Calculated properties

Q: What does r²SCAN+rVV10 give for initially bare Rh(111), after adsorbing 16.1 Cl per nm² (0.75 nm² cell) (remark: a rebuilt layer, which a real surface needn't reach; r2SCAN+rVV10's magnetism here may be an artefact)?
A: The mean atoms-in-molecules (AIM) charge by Bader partitioning for added Cl with Rh coordination number 2 is -0.33 e and the mean Cl-Rh bond length for added chlorine bonded to 2 Rh is 2.339 Å.

Q: What does r²SCAN on r²SCAN+rVV10 geometries give for a Ge atom (in GeH3; bonded to 3 H, and to 4 Cu of the surface) of reacted GeH4 (split into GeH3 (on Cu) and H (on Cu)) on bare Cu(100) surface (surface concentration Γ = 0.99 nm⁻²) (remark: other products may be lower)?
A: The ground-state Bader charge of Ge is 0.69 e, the Bader atomic charge q(Ge) in the core-hole final state, hole charge counted is 0.54 e and the increase in the adsorbate's Bader electron population with the core hole (an overestimate of the charge transfer) is 0.88.

Q: What does r²SCAN molecular dynamics give for a knocked-on gallium atom in cubic GaSb (space group F-43m) (one 7.57 eV recoil event along [-1 1 0.2] in a 144-atom cell at 0 K, 4-fold coordinated by Sb, launched 43° from the vector to a bonded neighbour, initial line of flight passing 0.6 Å from the Ga atom 4.3 Å ahead)?
A: The E$_{pot}$(t = 5.19 fs) − E$_{pot}$(perfect crystal) is 0.21 eV, the E$_{pot}$(t = 7.68 fs) − E$_{pot}$(perfect crystal) is 0.44 eV, the E$_{pot}$(t = 12.8 fs) − E$_{pot}$(perfect crystal) is 1.11 eV, the E$_{pot}$(t = 18.22 fs) − E$_{pot}$(perfect crystal) is 1.92 eV, the E$_{pot}$(t = 27.2 fs) − E$_{pot}$(perfect crystal) is 2.64 eV and the E$_{pot}$(t = 40.33 fs) − E$_{pot}$(perfect crystal) is 2.40 eV.

Q: What does PBEsol on HSE06 geometries give for a carbon–fluorine defect pair (C$_\text{O}$–F$_\text{O}$) in α-Al$_{2}$O$_{3}$ (space group R-3c) (charge 0, spin 1/2, about C1 symmetry, nucleus: O with 4 Al at 1.82 to 1.98 Å, 2.78 Å from the atom with the most spin)?
A: The isotropic part of the ¹⁷O hyperfine tensor is -22.6 MHz, the ¹⁷O anisotropic HFCC A$_{aniso}$ (A∥ = A$_{iso}$ + 2A_aniso) is -5.67 MHz, the nuclear quadrupole coupling constant of ¹⁷O is 2.07 MHz and the atomic spin population (Voronoi partitioning) is 0.040 electrons.

Task: estimate the r²SCAN+rVV10 on rescaled rev-vdW-DF2 geometries result for inward diffusion of Cl at the Si-terminated NbSi2(10-12) surface (1.0 Cl atoms/nm², from its most stable site up to 2.15 Å deep to that 2.15 to 4.3 Å deep) (remark: not checked against measurements; a host atom moved far off its site; metastable, as a structure with a displaced host atom lies over 1 eV lower; the saddle leads to a state with a displaced host atom; not the effective barrier, as the route passes a lower minimum that would trap the atom).
Answer: saddle-point energy relative to the initial site, ZPE not included 1.26 eV

Q: What does r²SCAN give for a Ga atom (bonded to 5 O; 3.17 Å from the defect) at interstitial H (charge -1; as H on metal; nearest metals In at 2.0 Å, In at 2.0 Å, Ga at 3.0 Å, Ga at 3.2 Å and In at 3.5 Å) in a-InGaO (In:Ga = 2:1) (remark: not checked against measurements; a learned potential made the glass; usually not the lowest form at this charge; includes a lasting rearrangement of the glass; without the cell's charged background, about 0.2 eV higher per unit of positive charge; with the core hole its sign may differ)?
A: The initial-state Ga 1s binding energy relative to the average for gallium in the defect-free film is -0.21 eV and the initial-state Ga 1s core-level shift (CLS) from the same atom's binding energy in the pristine structure is -0.03 eV.

Task: estimate the RPBE//r²SCAN+rVV10 result for a neutral Sb atom on N's site in bare GaN(10-10) (1.32 nm² surface cell) (remark: r2SCAN+rVV10 missed its lab check; includes a rearrangement of the surface).
Answer: E$_{seg}$ (layer 6 → layer 2), negative if favorable -4.09 eV and segregation energy from the sixth atomic layer to the third atomic layer, negative if favourable -0.90 eV

Task: estimate the ωB97M-V with measured sublimation enthalpies and rev-vdW-DF2's formation energy of the solid result for the reaction 5 MoH2Cp2(g) + 3/2 Si2H6(g) → Mo5Si3(s) + 10 CpH(g) + 9/2 H2(g) (remark: this method missed its lab check).
Answer: reaction enthalpy ΔH at T = 298 K -5.72 eV

Q: What does r²SCAN give for a C dangling bond (backed by three Si) with added OH near the interface of Al2O3 on 4H-SiC(0001) (d = 1.0 Å into 4H-SiC, interface 2: Al$_{2}$O$_{3}$/C-face 4H-SiC(000-1)) (remark: one site in one model; the site was built around H, so may be tight; a lower structure may be missing; its depth differs with its charge; not checked against measurements)?
A: The dissociation energy into the defect plus a free OH radical (positive if bound), charge 0 conserved is 3.47 eV and the binding energy (positive if bound) relative to a free OH radical (Fermi level at the VBM of 4H-SiC) is 3.47 eV.

Task: estimate the PBEsol result for the polar Pca2₁ phase of HfO$_{2}$ with 12.5 cat.% Sc and compensating vacancies on 3.12% of O sites ((001) film, 0% biaxial strain, one Hf$_{28}$Sc$_{4}$O$_{62}$ SQS) (remark: not checked against measurements).
Answer: average low-frequency dielectric constant at constant strain 22.7, out-of-plane static dielectric constant at fixed strain 24.8, average high-frequency dielectric constant ε$_{∞}$ 5.07, static dielectric constant along the long a axis at fixed strain 20.3, b-axis static k value at fixed strain 23.1 and ε$_{c}$ at fixed strain (static, polar axis) 24.8

Q: What does r²SCAN give for an additional nickel atom in the amorphous SrTiO$_{3}$ matrix (charge state q = +1, lowest-energy site per supercell, averaged over supercells) (remark: this method missed its lab check; a learned potential made the glass)?
A: The d$_{min}$(Ni–X), X = any neighbouring atom is 1.88 Å.

Q: What does rev-vdW-DF2 give for CH$_{3}$C(CH$_{3}$)OH/Pt(111)?
A: The net Bader charge of the adsorbate is 0.17 e, the adsorption-induced work function change at a coverage of one adsorbate per 1.29 nm² is -0.59 eV and the highest harmonic vibrational frequency of the adsorbate is 3460 cm⁻¹.

Task: estimate the RPBE ΔSCF on r²SCAN+rVV10 geometries result for a surface Co atom (bonded to 9 Co, and to O of the adsorbate; 0.1 Å above the adsorbate-free surface's top heavy atom; one of 2 alike) beside the adsorbed product of the step OH* → O* + H* (earlier: OH is adsorbed alone) on bare Co(0001) surface (surface concentration Γ = 1.19 nm⁻²) (remark: its calibration, in a metal, may not carry over; the product may have lower forms; about the mean of a spin-split line).
Answer: Co 2p3/2 binding energy (referenced to the Fermi level, calibrated to one measured line) 778.32 eV

Task: estimate the r²SCAN on HSE06 geometries result for a titanium–nitrogen defect pair (Ti$_\text{Si}$–N$_\text{i}$) in 4H-SiC (space group P6$_{3}$mc) (4H polytype, charge +2, spin 1/2, on the quasi-cubic site of Si, about Cs symmetry, nucleus: Si with 1 N at 1.83 Å and 3 C at 1.83 to 1.88 Å, 1.83 Å from the atom with the most spin) (remark: the isotropic part lacks core polarization).
Answer: ²⁹Si isotropic hf coupling (A$_{xx}$ + A$_{yy}$ + A$_{zz}$)/3 11.8 MHz and ²⁹Si anisotropic HFCC A$_{aniso}$ (A∥ = A$_{iso}$ + 2A_aniso) 0.18 MHz

Task: estimate the r²SCAN result for the platinum interstitial (Pt$_\text{i}$) in alpha-CaF$_{2}$ (remark: the guest may have taken a host atom's site).
Answer: Bader charge on Pt for defect charge state q = +4 2.06 e and Bader charge on Pt for defect charge state q = +3 1.65 e

Task: estimate the r²SCAN ΔSCF on r²SCAN+rVV10 geometries result for an O atom (bonded to C, and to Hf of the surface) of intact adsorbed CO2 on fluorinated monoclinic HfO$_{2}$(001) surface with 7.6 bridging F atoms per nm² (surface concentration Γ = 0.95 nm⁻²) (remark: its lab check passed, but had no case like this; one of several forms of this termination; the surface is metastable, as it has a lower form).
Answer: O 1s binding energy (referenced to the vacuum level of the adsorbate-free surface, calibrated to one measured line) 541.12 eV, O 1s relative binding energy (substrate line set to zero) 4.68 eV, O 1s core-level shift excluding final-state screening, relative to the same line of the substrate 2.65 eV and screening component of the substrate-referenced oxygen 1s binding-energy shift 2.03 eV

Q: What does ωB97M-V/SMD//B3LYP-D4 with 12 explicit outer waters and a learned potential's vibrations give for the aqueous conversion of [Sn(C6H6O7)(H2O)2] (square pyramidal, singlet, ligand bound by 1 alcohol OH and 2 carboxyl O, protonated at carboxyl O and coordinated alcohol O) to [Sn(C6H6O7)(H2O)] (seesaw, singlet, ligand bound by 1 alcohol O and 2 carboxyl O, protonated at carboxyl O ×2) (balanced by liquid water; ligand, in any protonation state: citrate) (remark: not checked against measurements; unsure by about 10 kJ/mol)?
A: The change in standard Gibbs free energy at 25 °C is 14.0 kJ/mol.

Q: What does HSE06//r²SCAN+rVV10 give for the reaction 1/2 Cl2(g) → Cl(surface) on silicon (111) surface, initially bare with a (2×2) adatom and rest-atom structure, with 2.6 × 10¹⁴ Cl atoms/cm² adsorbed (1.53 nm² surface cell) (remark: r2SCAN+rVV10 missed its lab check on metals; a rebuilt layer, which a real surface needn't reach)?
A: The integral reaction energy at this coverage, averaged from zero coverage is -2.78 eV and the average reaction energy from 1.3 per nm² to this coverage is -2.93 eV.

Q: What does r²SCAN ΔSCF give for an O atom (neighbours Ga at 1.83 Å (which has 4 O), Ga at 1.87 Å (4 O), Zn at 1.94 Å (3 O); 2.61 Å from the defect) at interstitial H (charge -1; as H on metal; nearest metals Zn at 1.6 Å, Zn at 1.7 Å, Zn at 2.8 Å, Ga at 3.0 Å and Zn at 3.1 Å) in a-GaZnO (Ga:Zn = 2:1) (remark: not checked against measurements; a learned potential made the glass; usually not the lowest form at this charge; without the cell's charged background, about 0.2 eV higher per unit of positive charge)?
A: The oxygen 1s core-level binding energy minus its mean value in the film without defects is 0.12 eV.

Task: estimate the RPBE//r²SCAN+rVV10 result for the removal of one surface atom as NH3(g) on β-Si$_{3}$N$_{4}$(0001) (6.0 OH nm⁻², 6.0 NH nm⁻²) covered with 4.0 nm⁻² of adsorbed HCl (1.50 nm² surface cell) (remark: not checked against measurements; a rebuilt layer, which a real surface needn't reach; an upper bound; the starting surface has a lower form).
Answer: energy required for removal at the least strongly held site found, any ligands being taken from the surface 1.25 eV

Task: estimate the PBEsol on rescaled RPBE geometries result for the sulfur interstitial (S$_\text{i}$) in cubic Ni (space group Fm-3m) (ferromagnetic, energetically preferred site, S with 6 Ni neighbors, S referenced to gas-phase S$_{2}$) (remark: not checked against measurements).
Answer: solution energy without ZPE correction 0.97 eV and E$_{sol}$ incl. RPBE ZPE 1.03 eV

Q: What does PBEsol give for a periodic anatase TiO$_{2}$/GeO$_{2}$ (001) heterostructure (5/1 period, free-standing, I-4m2, ideal anatase parent axes, a ≤ b, one domain at 0 K, constant strain) (remark: the same calculation in r2SCAN+rVV10 missed its lab check)?
A: The mean static relative permittivity is 35.7, the static dielectric constant perpendicular to the layers is 20.8, the total (electronic + ionic) dielectric constant along a is 43.2, the static dielectric tensor component ε$_{bb}$ is 43.2 and the c-axis static dielectric constant is 20.8.

Q: What does transition-state theory with Eckart tunneling on PBE0-D3(BJ)//ωB97X-D3(BJ) give for the gas-phase abstraction Sn(CH3)4 + NH2 → Sn(CH2)(CH3)3 + NH3?
A: The log10 of the high-pressure-limit rate constant (cm³ molecule⁻¹ s⁻¹) at 100 °C is -14.5, the log10 of the high-pressure-limit rate constant (cm³ molecule⁻¹ s⁻¹) at 200 °C is -14.1, the log10 of the high-pressure-limit rate constant (cm³ molecule⁻¹ s⁻¹) at 300 °C is -13.8 and the log10 of the high-pressure-limit rate constant (cm³ molecule⁻¹ s⁻¹) at 400 °C is -13.6.

Q: What does r²SCAN+rVV10//rev-vdW-DF2 give for Ti(CH$_{3}$)Cl$_{3}$* on Si-terminated C54-TiSi$_{2}$(111) precovered with 8.8 Si*/nm² (surface cell area 1.36 nm²) (remark: the same calculation in rev-vdW-DF2 missed its lab check on clean surfaces)?
A: The adsorption energy, with more negative values meaning stronger binding is -0.49 eV.